Calculated properties

rock salt calcium monotelluride (Fm-3m), under an applied pressure of 1.5 GPa / PBEsol / relative enthalpy ΔH (vs. NiAs-type): -41.29 meV/atom